Simulation summary

VFeB [P-62m, #189] / r²SCAN / formation energy from the elements: -0.50 eV/atom
Mg2Ga3Al3 [Pmmm] / r²SCAN / formation energy from the elements: -0.01 eV/atom